Simulation summary

We ran r2SCAN+rVV10 on C8H10MnN4O6 (P21/c) and found that its mean electron effective mass is 5.80 m_e. We ran DFT-r2SCAN on CaMg4Zn (Pmma, #51) and found that its mean Bader charge (Ca) is 1.29 e, its mean Bader charge (Mg) is 0.61 e and its mean Bader charge (Zn) is -3.74 e. We ran DFT-r2SCAN on Cu2Na2NpSe4 (C2/m, #12) and found that its net magnetic moment is 0.00 μB/atom. We ran r2SCAN+U on AlF6FeTl (C2, #5) and found that its volume is 16.0 Å³/atom. We ran DFT-r2SCAN on HfZrCoCu (Amm2) and found that its sizes of spin moments (with spin-orbit coupling, Co) is 1.04 μB. We ran DFT-r2SCAN on Na3Sc3ZrSe8 (R-3m) and found that its nearest neighbours (Zr–Se) is 2.71 Å, its nearest neighbours (Sc–Se) is 2.72 Å and its nearest neighbours (Na–Se) is 2.98 Å. When Y6C3Se2 (C2/m) is calculated with DFT-r2SCAN, the elastic constant (C11) is 173 GPa, the elastic constant (C12) is 47.9 GPa, the elastic constant (C13) is 47.9 GPa, the elastic constant (C22) is 176 GPa, the elastic constant (C23) is 47.9 GPa and the elastic constant (C33) is 144 GPa. When Li3Pa2RhSe6 (C2/m, #12) is calculated with DFT-r2SCAN, the nearest neighbours (Rh–Se) is 2.55 Å, the nearest neighbours (Li–Se) is 2.66 Å and the nearest neighbours (Pa–Se) is 2.88 Å. We ran DFT-r2SCAN on BiPSc2 (R-3m, #166) and found that its field gradient Vzz (Sc) is -0.09 ×10²¹ V/m², its field gradient's asymmetry (Sc) is 0.00, its quadrupole coupling size (Sc) is 0.473 MHz, its highest NQR line (Sc) is 0.101 MHz, its field gradient Vzz (Bi) is -16.2 ×10²¹ V/m² and its field gradient's asymmetry (Bi) is 0.00. We ran r2SCAN+rVV10 on C5H5CoN5O3 (P-1) and found that its electron density of states mass is 7.7 m_e, its effective density of conduction states at 300 K is 5.3e+20 per cm³, its distance to the next conduction band of its spin is 0.01 eV, its hole mass is 8.4 m_e, its hole density of states mass is 8.1 m_e and its effective density of valence states at 300 K is 5.7e+20 per cm³. We ran r2SCAN+rVV10 on C3H6N8Na2O4 (P-1, #2) and found that its elastic constant (C45) is -0.9 GPa, its elastic constant (C46) is -7.3 GPa and its elastic constant (C56) is -0.3 GPa. When C19H15N3OS (P21) is calculated with r2SCAN+rVV10, the distance to the next valence band is 0.00 eV. We ran r2SCAN+rVV10 on C12H10N4O6 (C2/c, #15) and found that its mean Bader charge (C) is 0.21 e, its mean Bader charge (H) is 0.10 e, its mean Bader charge (O) is -0.52 e and its mean Bader charge (N) is -0.11 e. When La5CoSi2 (Pbam) is calculated with DFT-r2SCAN, the states at the Fermi level is 0.70 per eV per atom. We ran DFT-r2SCAN on Y2NiCu (P21/m) and found that its permittivity at 633 nm (ε1) is -4.3 and its permittivity at 633 nm (ε2) is 17. When Sb3Sc10Te3 (P-62m, #189) is calculated with DFT-r2SCAN, the states at the Fermi level is 0.49 per eV per atom.